DFT results

| Crystal | Case | Method | Remark | E_ads for reactive adsorption from the gas phase (negative if exothermic) [eV] |
|---|---|---|---|---|
| SiH3(NiPr2)/Si(100) adsorption system, bare p(2×2) substrate with buckled dimers | coverage 0.85 per nm², reacted: split into SiC6H16N (on Si) and H (on Si), 1 Si-H bond opened | HSE06-D3//r2SCAN+rVV10 | the same calculation in r2SCAN+rVV10 missed its lab check; other products may be lower | -2.76 |
| CF2 on α-quartz SiO2(0001) with 9.7 geminal silanols per nm² | coverage 0.70 per nm², reacted: CHOF2 (with OH from the surface, on Si) | r2SCAN+rVV10 | this method missed its lab check; other products may be lower | -1.34 |